First-principles data

According to a hydrogen-like model (on r²SCAN+rVV10's band mass), a vanadium-for-Mo substitution in W3MoSe8 (space group P-6m2) (remark: a hydrogen-like estimate) has a defect's acceptor level, above the valence-band top of 0.10 eV and a defect's deepest level, from the nearer band edge of 0.10 eV.
At the the study of adsorption in HSE06 (starting from r²SCAN's structures) level, the (110) surface of rock-salt HfN (space group Fm-3m) shows an adsorption energy of CO by HSE06 of -1.511 eV.
According to r²SCANh, Al32Ge15CS16 (space group P-4) has a volume of 21.3 Å³/atom.
At the r²SCAN+D4 level, Nb3S2 (space group I4/mmm) shows a net magnetic moment of 0.00 μB/atom.
According to r²SCAN, the (0001) facet of La6Ir2Ag (space group P-31m) has a surface energy of 0.50 J/m2.
According to r²SCANh, bixbyite In2O3 (space group Ia-3) has a formation energy of -1.85 eV/atom. In experiments on In2O3 (Ia-3), the formation enthalpy is -221.5 kcal/mol, or -1.921 eV/atom (298 K).
According to DD-RSH-CAM with spin-orbit coupling, Ag3InF6 (space group P21/c) has a calculated band gap of 5.44 eV.
According to the study of adsorption in HSE06+D4 (starting from r²SCAN's structures), the (010) facet of MgZn3O4 (space group Pmn21) (slab: large) has an adsorption energy of CO by HSE06+D4 of -0.49 eV.
At the the study of doping limits (r²SCAN, against HSE06's band edges) level, CuInSeS (space group I212121) shows a n-type doping limit below the conduction-band bottom of -0.23 eV and a p-type doping limit above the valence-band top of -0.15 eV.
At the r²SCAN+rVV10 level, the (0001) facet of Mg2Al2Se5 (space group P-3m1) shows an ionization energy of 5.18 eV.
According to r²SCAN, the (103) facet of ThTaC2 (space group Pnma) has a work function of 2.96 eV.
According to r²SCAN+rVV10, the (103) facet of Ag3InGa2Se6 (space group I-4) has a surface energy of 0.48 J/m2.
According to RPBE, the (02-21) surface of NiAuIn2 (space group P-3m1) (no spin) has a work function of 3.98 eV.
At the r²SCAN level, theta-Ni2Si (space group P63/mmc) shows an elongation of the equilibrium shape of 1.03, a flatness of the equilibrium shape of 1, a share of the equilibrium shape on its main form of face of 36 %, a mean surface energy of the equilibrium shape of 1.936 J/m², a formation energy of a 5 nm particle of -0.318 eV per atom and a sphericity of the equilibrium shape of 0.96.
According to r²SCAN, a neutral In vacancy (V_In) in Mn5Pd10In4Sb (space group R-3m) (indium chemical potential at its upper limit) has a formation energy of 2.29 eV.
According to r²SCAN, interstitial S in Zr6O2N (space group Pnnm) has a change of the cell's net moment with one S atom added of 0.00 μB.
According to RPBE, the (0001) facet of Hf3Fe8Al (space group R3m) has an adsorption energy of H by RPBE of -0.68 eV, an adsorption energy of CH3 by RPBE of 0.17 eV and an adsorption energy of H less that of CH3 by RPBE of -0.85 eV.
At the r²SCAN level, the (10-11) surface of ZrMoN2 (space group P63/mmc) shows a surface energy of 1.36 J/m2.
At the r²SCAN level, the (111) facet of TaWB (space group Cmcm) (remark: on (111), with the saddle 0.44 eV below the gas) shows a barrier to splitting gaseous H2O in r2SCAN of 0.00 eV.
At the LDA level, the (120) facet of Ni3B (space group Pnma) (ISPIN = 1) shows a work function of 5.16 eV.
According to r²SCAN+rVV10, Sr2Cu2CoO2S2 (space group I4/mmm) (remark: or more) has a hole mass in the heaviest direction of 50 mₑ.
At the r²SCAN+rVV10 level, the (100) facet of IrBi2 (space group P21/c) shows a work function of 4.49 eV.
According to r²SCAN+rVV10, Li4Zr3O8 (space group C2/m) has a volume of 11.0 Å³/atom.
According to HSE06, Tl2Ti4O9 (space group C2/m) has a calculated band gap of 4.07 eV.